DFT results

With HSE06 hybrid DFT, we obtain for an indium-for-gallium substitution (InGa) in La6AuGa [No. 12] (1/4 substitution) (remark: doubtful: the cells may differ in a second way, such as a distortion that only some of them made, so their differences needn't come from the stated change) a density of states within about 0.4 eV of the Fermi level of 1.000 states/eV per atom.

Calculations on a fluorine-for-boron substitution (FB) (6-fold site) in Ru2B3 [No. 194] (1/24 substitution) with r2SCAN+SOC yield a density of states within about 0.4 eV of the Fermi level of 0.311 states/eV per atom.